clean nickel (111) surface, ordered monolayer of the alcohol C8H18O (R-OH → RO* + ½ H2, R = octyl), 4.81 molecules/nm², 1 per cell
functional: r²SCAN+rVV10 on rev-vdW-DF2 geometries
remark: this kind of calculation missed its lab check; such changes were mostly too negative
work function change upon coating: -1.86 eV

bare Au(111), ordered monolayer of the phosphonic acid C6H2F5O3P (R-PO(OH)2 → RPO3H* + ½ H2, R = pentafluorophenyl), 3.43 molecules per nm², 2 per cell
functional: r²SCAN+rVV10 on rev-vdW-DF2 geometries
remark: this kind of calculation missed its lab check; such changes were mostly too negative; without the herringbone reconstruction
work function change upon coating: 0.76 eV

bare CoSi2(111), ending in a Si-Co-Si trilayer, ordered monolayer of the thiol C8H18S (R-SH → RS* + ½ H2, R = octyl), 4.1 molecules/nm², 2 per cell
functional: BEEF-vdW on rev-vdW-DF2 geometries
remark: this kind of calculation missed its lab check; such changes were mostly too negative
work function change upon coating: -1.74 eV

hydroxyl-covered (0001) plane of α-phase Al2O3 with 15.3 × 10¹⁴ bridging OH groups per cm², ordered monolayer of the aminosilane C10H16F9NSi (O-H* + R-SiMe2(NMe2) → O-SiMe2R* + HNMe2, R = 1H,1H,2H,2H-perfluorohexyl), 2.04 molecules/nm², 2 per cell
functional: optB88-vdW on rev-vdW-DF2 geometries
remark: this kind of calculation missed its lab check; such changes were mostly too negative
Φ_coated − Φ_uncoated (step in E_vac at zero band bending): 0.99 eV

4H-SiC (0001) bearing a single OH on each uppermost Si atom, ordered monolayer of the silanetriol C7H10O3Si (O-H* + R-Si(OH)3 → O-Si(OH)2R* + H2O, R = benzyl), 4.07 molecules/nm², 2 per cell
functional: r²SCAN+rVV10 on rev-vdW-DF2 geometries
remark: this kind of calculation missed its lab check; on the hexagonally stacked one of this polytype's two terraces; such changes were mostly too negative; the silanes aren't cross-linked; the uncoated slab has two close forms, which differ in work function
Φ_coated − Φ_uncoated (step in E_vac at zero band bending): 1.11 eV

clean platinum (111) surface, ordered monolayer of the alcohol C18H38O (R-OH → RO* + ½ H2, R = octadecyl), 5 molecules/nm², 1 per cell
functional: BEEF-vdW on rev-vdW-DF2 geometries
remark: this kind of calculation missed its lab check; such changes were mostly too negative
work function change upon coating: -1.12 eV

clean aluminum (111) surface, ordered monolayer of the alcohol C18H38O (R-OH → RO* + ½ H2, R = octadecyl), 3.63 molecules/nm², 1 per cell
functional: BEEF-vdW on rev-vdW-DF2 geometries
remark: this kind of calculation missed its lab check; such changes were mostly too negative; a thicker slab binds a little more weakly
work function change upon coating: -1.41 eV

bare (110)-oriented RuAl surface, ordered monolayer of the alkyne C20H38 (R-C≡CH → RCC* + ½ H2, R = octadecyl), 3.99 molecules/nm², 1 per cell
functional: optB88-vdW on rev-vdW-DF2 geometries
remark: this kind of calculation missed its lab check; r2SCAN+rVV10's magnetism here may be an artefact; such changes were mostly too negative; noisy by about 0.05 eV
work function change upon coating: -0.69 eV

bare (100)-oriented TiN surface, ordered monolayer of the thiol C6HF5S (R-SH → RS* + ½ H2, R = pentafluorophenyl), 3.2 molecules/nm², 2 per cell
functional: rev-vdW-DF2
remark: this kind of calculation missed its lab check; such changes were mostly too negative
work function change upon coating: 2.20 eV

clean rhodium (111) surface, ordered monolayer of the thiol C11H22S (R-SH → RS* + ½ H2, R = undec-10-enyl), 4.02 molecules/nm², 1 per cell
functional: optB88-vdW on rev-vdW-DF2 geometries
remark: this kind of calculation missed its lab check; such changes were mostly too negative; noisy by about 0.05 eV
work function change upon coating: -1.29 eV

TiO2 (anatase, (101) surface, no adsorbates), ordered monolayer of the thiol C6HF5S (R-SH → RS* + H*, R = pentafluorophenyl, H* on a surface anion), 2.07 molecules/nm², 2 per cell
functional: optB88-vdW on rev-vdW-DF2 geometries
remark: this kind of calculation missed its lab check; such changes were mostly too negative
Φ_coated − Φ_uncoated (step in E_vac at zero band bending): 0.39 eV

uncoated beta-Mo2N(001), ordered monolayer of the amine C18H39N (R-NH2 → RNH2*, R = octadecyl), 3.69 molecules/nm², 2 per cell
functional: BEEF-vdW on rev-vdW-DF2 geometries
remark: this kind of calculation missed its lab check; r2SCAN+rVV10's magnetism here may be an artefact; such changes were mostly too negative
work function change upon coating: -2.04 eV

H-terminated (111) face of diamond, one H on every top C atom, ordered monolayer of the alkene C14H28 (C-H* + R-CH=CH2 → C-CH2CH2R*, R = dodecyl), 3.65 molecules/nm², 1 per cell
functional: BEEF-vdW on rev-vdW-DF2 geometries
remark: this kind of calculation missed its lab check; such changes were mostly too negative
Φ_coated − Φ_uncoated (step in E_vac at zero band bending): -0.38 eV

bare (100)-oriented MgO surface, ordered monolayer of the phosphonic acid C8H19O3P (R-PO(OH)2 → RPO3H* + H*, R = octyl, H* on a surface anion), 4.55 molecules/nm², 2 per cell
functional: r²SCAN+rVV10 on rev-vdW-DF2 geometries
remark: this kind of calculation missed its lab check; such changes were mostly too negative; protons moved, so the layer isn't quite the equation's product; the molecules pull a cation off the surface, and may etch it
Φ_coated − Φ_uncoated (step in E_vac at zero band bending): 0.17 eV

clean palladium (111) surface, ordered monolayer of the carboxylic acid C7H6O2 (R-COOH → RCOO* + ½ H2, R = phenyl), 4.36 molecules/nm², 2 per cell
functional: rev-vdW-DF2
remark: this kind of calculation missed its lab check; r2SCAN+rVV10's magnetism here may be an artefact; such changes were mostly too negative
work function change upon coating: -1.57 eV

clean tantalum (110) surface, ordered monolayer of the carboxylic acid C19H38O2 (R-COOH → RCOO* + ½ H2, R = octadecyl), 5.21 molecules/nm², 2 per cell
functional: optB88-vdW on rev-vdW-DF2 geometries
remark: this kind of calculation missed its lab check; such changes were mostly too negative; noisy by about 0.05 eV; a carboxylate has bent over, and binds through its carbon too
work function change upon coating: -1.29 eV